{"compound": "CsTl2AsO4", "space_group": "Imm2, #44", "method": "r²SCAN shifted to the HSE06 gap", "index of refraction for a-polarized light (589 nm)": 2.01, "refractive index nb at 589 nm": 2.03, "refractive index nc at 589 nm": 2.00}
{"compound": "C6H6F4N4O8", "space_group": "P21/c, #14", "method": "r²SCAN+rVV10 shifted to the HSE06 gap", "refractive index nb at 589 nm": 1.51, "n (λ = 589 nm, E nearly ⊥ ab)": 1.60, "n(589 nm) at 4° from the a axis": 1.71}
{"compound": "tungsten trichloride", "space_group": "P1, #1", "method": "r²SCAN+U+rVV10 shifted to the HSE06 gap", "index of refraction at 589 nm for light polarized 49° from the c-axis": 2.94, "refractive index at 589 nm for light polarized at 24° to b": 3.03, "n(589 nm) at 24° from the a axis": 3.38}
{"compound": "Mg2HgZnSe4", "space_group": "I-42m, #121", "method": "r²SCAN+rVV10 shifted to the HSE06 gap", "RI at 589 nm (polarization ⊥ c)": 2.73, "refractive index nc at 589 nm": 2.62}